{"formula": "Ta2NbSi6", "sg": "#21", "xc": "BLYP", "remark": "doubtful: it includes the strain energy of another functional's geometry", "ΔH_mix relative to TaSi2 (P6222) and NbSi2 (P6222) [meV per atom]": -1.187}